DFT results

Task: estimate the GGA-PBEsol result for a (11-20)-oriented CuAgBr2 surface [R3m] (film thickness 6.1 Å).
Answer: surface energy σ 0.02 J/m²

Task: estimate the GGA-PBE result for a (11-20)-oriented La2ScAlO6 surface [R-3] (film thickness 8.3 Å).
Answer: ionization potential 5.72 eV

Q: What does PET-MAD-S 1.6+D3(BJ) (machine-learned potential) give for Be4Te3Se [P-43m]?
A: The mixing enthalpy with respect to F-43m BeTe and F-43m BeSe is 24.85 meV/atom.

Task: estimate the EAM (force field) result for a (110)-oriented L10 FeNi surface (film thickness 5.2 Å).
Answer: surface energy σ 1.90 J/m²

Q: What does WC give for a neutral cadmium-on-tellurium antisite defect (Cd_Te) in PbCdTe2 [R-3m] (supercell of 28 atoms)?
A: The net magnetic moment of the simulation cell (spin only) is 0.004 Bohr magnetons and the highest spin magnetic moment among all atomic sites is 0.000 Bohr magnetons.

Task: estimate the SevenNet-l3i5 (machine-learned potential) result for YTi3O6 [R3].
Answer: bulk modulus K 169 GPa

Q: What does GGA-PBEsol give for a germanium-for-silicon substitution (Ge_Si) (site 3 of 6) in Ti2ZrNbSi8 [Cm] (1 out of 32)?
A: The electronic DOS in a window of about ±0.4 eV centered on the Fermi energy is 0.341 states/eV per atom.

Task: estimate the DFT-LDA result for a neutral In vacancy in Y2Tl5In [I4/mmm] (32-atom cell, from the pure elements) (remark: doubtful: it includes the strain energy of another functional's geometry).
Answer: defect formation enthalpy ΔH_f 1.16 eV